Computed values

Calculations on an O atom (bonded to 1 Ga and 2 Zn; 3.01 Å from the defect) at an O vacancy holding two H (charge 0; as two H on metals; the missing O was bonded to 1 Ga and 2 Zn; nearest metals Zn at 1.7 Å, Ga at 2.2 Å, Zn at 2.6 Å, Zn at 3.3 Å and Ga at 3.7 Å) in amorphous InGaZnO4 of low density (5.53 g/cm³) with r²SCAN (remark: not checked against measurements; a learned potential made the glass; includes a lasting rearrangement of the glass; with the core hole its sign may differ) yield a ΔEB(O 1s, initial state) with respect to the pristine-film O average of -0.61 eV and a ΔEB(O 1s, initial state) with respect to the same site in the defect-free cell of -0.47 eV.
Calculations on the reaction N-H* + RuO4 → N-RuO3(OH)* on TiN(111), with a full layer of NH in the places of the next N (0.93 nm² cell) with optB88-vdW//r2SCAN+rVV10 (remark: r2SCAN+rVV10 missed its lab check on barriers; a structure isn't fully relaxed) yield a saddle-point energy relative to the isolated reactants of -1.69 eV.
With DLPNO-CCSD(T)/CBS//B3LYP-D4 plus ωB97M-V/SMD solvation with no outer waters and a literature proton hydration energy, we obtain for the dissociation CH4O3S ⇌ CH3O3S⁻ + H⁺ in water (ligand, in any protonation state: methanesulfonate) (remark: the same calculation in ωB97M-V/SMD missed its lab check; the method's mean absolute error on like measurements is 3.2 log units) an acidity constant pK_a at 25 °C of -4.6.
With DD-RSH-CAM, we obtain for a Fe interstitial in zinc-blende GaP (F-43m) (remark: a lower state may be missing; a less sure level; this method missed its lab check on levels) a ZPL energy for electron capture by the +2 charge state of 1.24 eV, a lattice relaxation energy for electron capture by the +2 charge state of 0.16 eV, an avg. phonon energy (e⁻ capture at q = +2) of 29 meV, a Huang–Rhys factor S (lower bound, electron capture, q = +2) of 5.5, a classical barrier for nonradiative electron capture in the +2 charge state of 1.81 eV and a peak photon energy emitted if electron capture by the +2 charge state is radiative of 1.08 eV.
With LAK + Boltzmann transport with a constant mean free path, we obtain for TaOsTe4 (Pmn21) (r2SCAN structure, axes a < b < c) (remark: the same calculation in r2SCAN missed its lab check; without dispersion, so weakly bound layers or chains may lie too far apart; so anisotropic that a polycrystal's value can lie far from the mean) a Hall carrier density at 295 K from the absolute value of the average Hall coefficient of 0.220 ×10²² cm⁻³ and a Hall-effect mobility at 295 K per nm of carrier mean free path of 4.28 cm²/Vs.
With ωB97M(2)//PBE0-D3(BJ), we obtain for the gas-phase reaction ZrCp2(NH2)2 → ZrCp2(NH2) + NH2 (remark: not checked against measurements) a reaction enthalpy for bond cleavage at 298 K of 339.9 kJ/mol.
With r²SCAN, we obtain for C at the N position in beta-Si3N4 (charge state -1, at the N site coordinated by 3 Si at 1.73–1.74 Å) (remark: such values missed their lab check) a N 1s initial-state CLS (binding-energy scale, perfect-crystal reference) of one atom at a distance of 2.8 Å from the defect centre of -0.74 eV, an initial-state contribution to the N 1s XPS binding-energy shift from the pristine crystal, averaged over 8 atoms 2.9 Å from the defect centre of -0.69 eV and an initial-state contribution to the N 1s XPS binding-energy shift from the pristine crystal, averaged over 2 atoms 3.2 Å from the defect centre of -0.51 eV.
Calculations on the reaction Ni(TMEDA)* + 2 Cl* → Ni vacancy + NiCl2(TMEDA)(g) (TMEDA = tetramethylethylenediamine) at a top Ni atom (originally bonded to 5 Cl) on (10-14)-oriented NiCl2 surface (A = 1.44 nm² per surface cell) with rev-vdW-DF2//r2SCAN+rVV10 (remark: not checked against measurements) yield an etch product desorption energy of 2.44 eV.
Calculations on one CO2 molecule in Si4O5N2 with an amorphous structure (deepest energy well in a single cell, centered 2.58 Å from the closest atom of the undisturbed matrix, with a closest contact of 2.68 Å between C and O) with PBE0-D3(BJ) on r2SCAN+rVV10 geometries (remark: not checked against measurements; a learned potential made the glass; for the intact gas, which may also react with the glass) yield a dissolution energy (referenced to the free gas, negative if favorable) of -0.23 eV.
Calculations on Co on B's site in zinc-blende BP (F-43m) (charge +1, 1 unpaired electron, no free-carrier scattering, 1e20 defects/cm³) with HSE06 (partly with r2SCAN force constants) + T-matrix and Boltzmann transport (remark: the same calculation in r2SCAN missed its lab check on dopants that give free carriers; leaves out scattering by the defect's spin or reorientation; rough, as its spin state depends on the k-points) yield a mode-averaged phonon-defect scattering rate at 1.5 THz with only the interatomic force constants (IFCs) perturbed of 2.1 ns⁻¹, a mode-averaged phonon-defect scattering rate at 2 THz with only the interatomic force constants (IFCs) perturbed of 8.8 ns⁻¹, a mode-averaged phonon-defect scattering rate at 3 THz with only the interatomic force constants (IFCs) perturbed of 150 ns⁻¹, a mode-averaged phonon-defect scattering rate at 4 THz with only the interatomic force constants (IFCs) perturbed of 540 ns⁻¹, a mode-averaged phonon-defect scattering rate at 6 THz with only the interatomic force constants (IFCs) perturbed of 130 ns⁻¹ and a mode-averaged phonon-defect scattering rate at 8 THz with only the interatomic force constants (IFCs) perturbed of 160 ns⁻¹.
Calculations on an ordered monolayer of the thiol C12H26S (R-SH → RS* + H*, R = dodecyl, H* on a surface anion) on bare m-WO3(001) surface (coverage 1.84 molecules nm⁻², 1 per surface cell) with r2SCAN+rVV10 on rev-vdW-DF2 geometries (remark: not checked against measurements; protons moved, so the layer isn't quite the equation's product) yield an energy change per molecule on reaction of the gas with the uncoated surface (negative if energy is released) of -1.82 eV.
With GGA-PBEsol, we obtain for wurtzite Zn0.67Mg0.33O alloyed with Ca at 4.17% of the cation sites (zero stress, one Zn30Mg16Ca2O48 special quasirandom structure (SQS)) (remark: not checked against measurements) a static dielectric tensor component ε11 = ε22 at constant strain (3 ∥ c) of 7.92 and a clamped static relative permittivity along the c axis of 9.11.
Calculations on the reaction Ru(Me-amd)2(CO)* → Ru(Me-amd)2* + CO* on Ru(10-11) (Me-amd: N,N'-dimethylacetamidinate) with harmonic transition-state theory on r2SCAN+rVV10//rev-vdW-DF2 (remark: the same calculation in rev-vdW-DF2 missed its lab check on barriers) yield a 200 °C forward rate constant, log10(k/s⁻¹) of 10.6, a 300 °C forward rate constant, log10(k/s⁻¹) of 11.1, a 400 °C forward rate constant, log10(k/s⁻¹) of 11.4 and a log10(k_rev/s⁻¹) at 300 °C, per site at unit coverages of 6.1.
With HSE, we obtain for Au4 Lu1 (I4/m) (relaxed using the r2SCAN functional) a ρλ along the a axis at constant λ of 16.7 ×10⁻¹⁶ Ω m², a ρλ along the c axis at constant λ of 15.5 ×10⁻¹⁶ Ω m² and a ρλ product (constant mean free path, from the direction-averaged conductivity) of 16.3 ×10⁻¹⁶ Ω m².
With r2SCAN+rVV10//rev-vdW-DF2, we obtain for the dissociation of adsorbed CH2CH into adsorbed C2H2 and H on Mo/N-terminated β-Mo2N(001) (remark: the same calculation in rev-vdW-DF2 missed its lab check) an intrinsic activation energy of the surface step, from the adsorbed reactant of 0.38 eV.
Calculations on the SbHF⁻ + F dissociation channel of electron attachment to an isolated SbHF2 molecule with B2GP-PLYP-D3(BJ)//ωB97X-D3(BJ) (remark: not checked against measurements) yield a thermochemical threshold Eth(0 K) of 3.29 eV.
Calculations on the dissociation of SiH2I* into SiH2* and I* on Si-terminated hexagonal MoSi2(10-11) with r2SCAN+rVV10//rev-vdW-DF2 (remark: the same calculation in rev-vdW-DF2 missed its lab check; the surface itself rearranges) yield an intrinsic activation energy of the surface step, from the adsorbed reactant of 0.18 eV.
Calculations on the reaction NH2* → NH* + H* (decomposition of an adsorbed fragment; the group's H moves to a surface C atom that is two bonds from its site) at two neighbouring atoms of a step's edge (C-NH2 and bare C) on H-precovered 4H-SiC(0001) surface with bilayer steps, bare only where the reaction needs open sites (lateral cell area of 2.62 nm²) with transition-state theory on HSE06-D3(BJ)//r2SCAN+rVV10 (remark: r2SCAN+rVV10 missed its lab check on barriers; the reference surface relaxed to a lower form) yield a log10(k/s⁻¹) at 1100 °C of 8.6, a log10(k/s⁻¹) at 1350 °C of 9.3 and a log10(k/s⁻¹) at 1600 °C of 9.8.
Calculations on gaseous Hhfac⁻ (doublet, anion of: hexafluoroacetylacetone (enol)) with ωB97X-D3(BJ) yield a minimum C-F bond length of 1.356 Å, a max. C-F bond distance of 1.368 Å, a length of the shortest C-C bond of 1.394 Å, a maximum C-C bond length of 1.512 Å, a minimum C-O bond length of 1.293 Å and a max. C-O bond distance of 1.362 Å.
Calculations on an O atom (bonded to 2 In and 1 Ga; 3.00 Å from the defect) at interstitial H (charge -1; as H on metal; nearest metals Ga at 1.7 Å, In at 2.0 Å, Ga at 2.7 Å, In at 3.3 Å and In at 3.3 Å) in amorphous oxide of In and Ga in the atomic ratio 1:1 with r²SCAN (remark: such values missed their lab check; a learned potential made the glass; usually not the lowest form at this charge) yield a nuclear quadrupole coupling constant C_Q of ¹⁷O of 3.27 MHz and an EFG tensor asymmetry of 0.10.
With HSE, we obtain for substitutional Mo on the W site next to Se vacancy in freestanding 2H-WSe2 monolayer (remark: such sites, shapes and spins missed their lab check) a total spin moment, charge state 0 of 0.0 μ_B, a d(Mo–Se) to the nearest neighbour at q = 0 of 2.49 Å, a net Bader charge of Mo in the 0 charge state of 0.90 e, a total spin moment, charge state -1 of 1 μ_B, a d(Mo–Se) to the nearest neighbour at q = -1 of 2.50 Å and a net Bader charge of Mo in the -1 charge state of 0.92 e.
With transition-state theory with Eckart tunneling on CCSD(T)//ωB97X-D3(BJ), we obtain for the gas-phase formation of AlClF2 and SiCl3F from AlF3 and SiCl4 via ligand exchange (remark: not checked against measurements) a decadic logarithm of the reaction rate constant in cm³ per molecule per second at 100 °C in the high-pressure limit of -16.6, a decadic logarithm of the reaction rate constant in cm³ per molecule per second at 200 °C in the high-pressure limit of -16.1, a decadic logarithm of the reaction rate constant in cm³ per molecule per second at 300 °C in the high-pressure limit of -15.7 and a decadic logarithm of the reaction rate constant in cm³ per molecule per second at 400 °C in the high-pressure limit of -15.4.
Calculations on the gas-phase dissociation IrI(CO) → IrI + CO with B2GP-PLYP-D3(BJ)//ωB97X-D3(BJ) (remark: not checked against measurements; a ground state's spin is unsure) yield a dissociation energy at 0 K of 2.53 eV.
With B2GP-PLYP-D3(BJ)//ωB97X-D3(BJ), we obtain for gaseous MnI(CO)5 (name: pentacarbonyliodomanganese) (remark: not checked against measurements; spin-contaminated) an adiabatic electron affinity (EA_a) of 1.54 eV.